Calculated properties

We ran LDA on the B4Fe(010) surface (Pnnm) (film thickness 7.9 Å) and found that its work function is 6.1 eV.
When the (101) surface of RuIrCu (P4/nmm) (10.4 Å film) is calculated with HSE06, the work function is 4.6 eV.
We ran HSE06 on the Ge3LaPt(100) surface (P2/m) (film thickness 12.7 Å) and found that its work function is 4.1 eV.
When the RhV7(100) surface (I4/mmm) (film thickness 4.2 Å) is calculated with HSE06, the work function is 4.6 eV.
We ran PBEsol on the Ag5SSe2(100) surface (Imm2) (film thickness 8.8 Å) (remark: doubtful: the cells may differ in a second way, such as a distortion that only some of them made, so their differences needn't come from the stated change) and found that its work function is 5.3 eV.
When the HfInPd(10-10) surface (P-62m) (film thickness 13.1 Å) is calculated with HSE06, the work function is 4.2 eV.
When the Al3RhRu2(110) surface (P4/mmm) (film thickness 8.4 Å) is calculated with HSE06, the work function is 4.7 eV.
When the Au2Mg2Y(100) surface (I4/mmm) (film thickness 8.1 Å) is calculated with TM, the work function is 3.7 eV.
We ran mTASK on the (110) surface of ScCoPtGa (F-43m) (8.7 Å film) (remark: doubtful) and found that its work function is 3.4 eV.
We ran r2SCAN+rVV10 on the (100) surface of Ti2VSi2Ge (Cmmm) (10.6 Å film) and found that its work function is 4.1 eV.
We ran HISS+SOC on the CTaTiZn(11-20) surface (R3m) (film thickness 4.6 Å) and found that its work function is 3.6 eV.
We ran WC on a (0001)-oriented film of Ga2Mn2Sn (≈15-Å-thick layer, indices in the ordered crystal's lattice basis) and found that its work function is 4.4 eV.